Calculated properties

Formula  Symmetry  Theory  B0 [GPa]
BaAg2ZnSn  Imm2  PET-OMat-S (machine-learned potential)  45